Simulation summary

| Compound | Space group | Method | Result |
|---|---|---|---|
| C14H12CaN2O10 | P-1 | r²SCAN+rVV10 shifted to the HSE06 gap | absorption threshold for vertical transitions at α = 1 μm⁻¹ 3.83 eV; computed offset of the absorption onset above the band gap 0.09 eV; absorption threshold for vertical transitions at α = 10 μm⁻¹ 3.91 eV; direct absorption coefficient at 589 nm 0.00 per μm; ideal solar cell efficiency for a 0.5 μm thick absorber with direct absorption only 0.3 % |
| Sr2Rh3As2 (strontium rhodium arsenide) | No. 12 | r2SCAN | Rh 4d PDOS per atom integrated over occupied states 8.6; normalized first moment of the occupied Rh 4d projected density of states about E_F -2.18 eV; As 4s PDOS per atom integrated over occupied states 1.6; normalized first moment of the occupied As 4s projected density of states about E_F -11.72 eV; As 4p PDOS per atom integrated over occupied states 3.8; normalized first moment of the occupied As 4p projected density of states about E_F -3.92 eV |